Simulation summary

Ca2CdIBr5 (space group Cm, monoclinic), ε_[010] = +1.2%, uniaxial / r2SCAN+D3(BJ) / calculated band gap Eg: 3.25 eV
PbBi2HfO6 (space group R3, rhombohedral) / DFT-r2SCAN / calculated band gap Eg: 2.60 eV
Sc3RhZn2 (space group P4/mmm, tetragonal) / SG4 / electronic density of states near the Fermi level (within about 0.4 eV): 0.701 states/eV per atom
SnBi4S7 (space group P-3m1, trigonal) / rVV10 / ΔEf: -0.51 eV/atom
2H-tungsten diselenide, biaxially strained by +1.5% in the (0001) plane / r2SCAN+D3(BJ) / strain energy: 6.602 meV atom⁻¹ / mean biaxial stress (tension positive): 3.428 GPa
Zr2RuPd (space group Fm-3m, cubic) / DFT-PBEsol / cell volume per atom: 17.5 Å^3/atom
Cd2Ge2AsP3 (space group C2, monoclinic), ε_[100] = -1%, uniaxial / SG4 / strain energy: 0.533 meV atom⁻¹ / uniaxial tensile stress (negative in compression): -0.711 GPa
TiNbPd4 (space group Cmmm) / DFT-HSE06 (remark: doubtful: the cell and its end members may not have kept one structure) / energy relative to the composition-weighted average of NbPd2 and TiPd2 in their I4/mmm forms: -18.21 meV atom⁻¹
Ca4AuZn (space group P4/mmm, tetragonal) / PET-OMat-S (machine-learned potential) / cell volume per atom: 30.1 Å^3/atom
SiGe4C (space group P3m1, trigonal), at p = 3 GPa / DFT-PBEsol / cell volume per atom: 18.1 Å^3/atom
Ca3MgPAsI2 (space group Pm, monoclinic) / DFT-HSE06 / calculated band gap Eg: 2.08 eV
InGaPSb (space group P3m1), +4.5% shear strain between [0001] and [1-100] / DFT-r2SCAN / strain energy: 4.480 meV atom⁻¹ / τ: 1.165 GPa
KLi2BP2 (space group I4/mmm, tetragonal) / DFT-PBEsol / static relative permittivity: 11.5
KRhSe2 (space group P-3m1), on the lattice of KRhS2 / MACE-MPA-0 (machine-learned potential) (remark: without LO-TO splitting) / maximum zone-center phonon frequency (no LO-TO splitting): 238 cm-1
Sn2Ge4SiC (space group Fmm2, orthorhombic) / DFT-HSE06 / shear modulus (VRH average): 55.26 GPa / E_VRH: 135.0 GPa / highest zone-center phonon frequency of the computed cell: 573.3 cm-1 / polycrystalline Poisson's ratio ν (Hill average): 0.222 / Vickers hardness (empirical model): 8.345 GPa / longitudinal sound speed in the polycrystalline material: 5.349 km s⁻¹
V6WPt (space group I4/mmm, tetragonal) / r2SCAN+D3(BJ)+SOC / cell volume per atom: 13.4 Å^3/atom